Calculated properties

Crystal	Symmetry	Case	Functional	Remark	Result	lab value
Fe4Zn	R-3m, rhombohedral	(12-35)-oriented surface	r²SCAN	-	E_vac − EF 4.1 eV	-
K3V3O8	P-3m1, trigonal	element: V	PBEsol+U+V (U and V by linear response)	-	band gap calculated with PBEsol+U+V 3.83 eV	-
Nb3Mo3Al2	R32, rhombohedral	-	r²SCAN	-	bulk modulus K 199 GPa	-
D03 TaW3	-	-	the Boltzmann equation for a metal (r2SCAN, scaled by Ziman's formula, with PBEsol's spin-orbit correction)	-	ρph(77 K) from Ziman's resistivity formula 0.67 μΩ·cm	-
NaGd2Te3	Immm, orthorhombic	-	r²SCAN	-	elastic shear modulus 26 GPa; modulus of elasticity 66 GPa	-
AgMg3Se4	I-42m, tetragonal	-	r2SCAN+rVV10, from the optical spectrum	-	plasma frequency ωp of the free electrons 1.92 eV	-
MgCdZn2S4	I-4, tetragonal	-	r²SCAN	-	elastic shear modulus 26 GPa; modulus of elasticity 68 GPa	-
Pt2Bi3Sb	P21	-	r²SCAN	-	formation energy from the elements -0.3 eV atom⁻¹	-
Hg3SbI2Cl	Pm, monoclinic	-	r2SCAN+rVV10	-	net spin moment 0.0 μ_B/atom	-
Ba5Bi3O11	Amm2, orthorhombic	(1 1 1)-oriented surface	r2SCAN+rVV10	perhaps lowered by a distortion	specific surface energy 0.6 J/m^2	-
Mg2Ge2As3P	C2, monoclinic	-	strained cells' levels (r2SCAN, without spin-orbit coupling)	-	electron deformation potential 4.5 eV	-
Ni2V2O7	P21/c, monoclinic	-	Boltzmann equation in the hybrid HSE06	without scattering by spins	highest-to-lowest directional ratio of lattice thermal conductivity κl at 300 K obtained by solving the BTE with HSE06 1.28; HSE06 Boltzmann-transport lattice thermal conductivity κl along the poorest-conducting direction at 300 K 5.89 W m⁻¹ K⁻¹; HSE06 lattice thermal conductivity κ_lat at 300 K, averaged over x, y and z 6.85 W m⁻¹ K⁻¹	-
ZnTe	F-43m	-	r²SCAN	-	calculated min. direct gap 1.79 eV	band gap = 2.26 eV (298 K)
ZrS	P4/nmm, tetragonal	-	r²SCAN	-	theoretical density 5.68 g/cm3; energy relative to the most stable decomposition products 197 meV/atom; cohesion energy 5.99 eV atom⁻¹; DOS(EF) 0.67 per eV per atom	-
Ti2CN	R-3m, rhombohedral	-	r²SCAN	-	plasma energy ħω_p (r2SCAN) 6.33 eV; r2SCAN square-wire resistivity ρ (w = 8 nm, T = 300 K) 24.1 μΩ·cm; ρph(77 K) from Ziman's formula with r2SCAN 0.59 μΩ·cm; r2SCAN Drude scattering time τ at 300 K 9.4 fs; phonon-limited temperature coefficient of resistivity α (r2SCAN, 300 K) 0.498 % per K; resistivity anisotropy ρ_max/ρ_min (r2SCAN) 1.06	-
TiNi6Cu	P4/mmm, tetragonal	-	r²SCAN	-	calculated bandgap 0.0 eV	-
cubic KAlO2	-	-	r²SCAN	-	bulk modulus K 100 GPa	-
Sr2YTaO6	I4/m, tetragonal	-	r2SCAN+rVV10	-	formation energy from the elements -3.5 eV atom⁻¹	-
TiRhZn	P-3m1, trigonal	-	r²SCAN	-	net spin moment 0.0 μ_B/atom	-
BiOS	I4/mmm, tetragonal	-	r2SCAN+rVV10	-	average volume per atom 19 Å³/atom	-
TmAgW2O8	I-4, tetragonal	temperature: 300	Boltzmann equation in the hybrid HSE06	-	direction-averaged lattice thermal conductivity κ_lat at 300 K from the HSE06 phonon BTE 1.58 W m⁻¹ K⁻¹; HSE06 Boltzmann-transport lattice thermal conductivity κl along the poorest-conducting direction at 300 K 1.50 W m⁻¹ K⁻¹; highest-to-lowest directional ratio of lattice thermal conductivity κl at 300 K obtained by solving the BTE with HSE06 1.08; average frequency-normalised phonon broadening at 300 K at the HSE06 level 4.5 %; fraction of the lattice thermal conductivity due to wave-like tunneling at 300 K with the HSE06 hybrid functional 26.09 %	-
Pd3Te8	R-3, rhombohedral	(01-12)-oriented surface	r²SCAN	-	specific surface energy 0.3 J/m^2	-
Pm6ZnS4	Cmcm, orthorhombic	-	r2SCAN+rVV10	4f moments left out; the magnetic order is undecided	net spin moment 0.1 μ_B/atom	-
CuPt-ordered InGaAs2	R3m	-	HSEsol	-	formation energy from the elements -0.4 eV atom⁻¹	-